First-principles data

Q: What does DFT-r2SCAN give for strontium ytterbium tantalum oxide (Sr$_2$YbTaO$_6$) (P2$_1$/c) (at 600 K)?
A: The cubic anharmonicity of the forces at classical thermal amplitudes as a percentage of the harmonic term is 22, the % of heat-carrying phonon scattering from 4ph processes is 14 and the percentage contribution of tunneling to thermal conductivity is 32.

Task: estimate the DFT-r2SCAN result for Ag$_6$SiO$_8$S (I4$_1$/amd) (at 300 K).
Answer: a-axis lattice thermal conductivity 1.2 W m⁻¹ K⁻¹, lattice contribution to the b-axis thermal conductivity 1.2 W m⁻¹ K⁻¹ and lattice thermal conductivity along the c axis 1.4 W m⁻¹ K⁻¹

Q: What does PBEsol+U give for titanium vanadium oxide (TiVO$_3$) (R$\bar{3}$) (remark: without LO-TO splitting)?
A: The highest phonon wavenumber at q = 0 (without LO–TO splitting) is 619 cm-1.

Q: What does DFT-r2SCAN give for calcium nickel germanide (CaNi$_2$Ge$_2$) (I4/mmm)?
A: The electron-phonon coupling parameter λ$_{ep}$ is 0.43, the share of the total EPC constant due to the three lowest-frequency phonon branches is 50 %, the superconducting transition temperature is 0.38 K, the T$_c$^aniso is 0.45 K, the critical temperature T$_c$ estimated with McMillan's equation is 0.44 K and the T$_c$^AD is 0.45 K.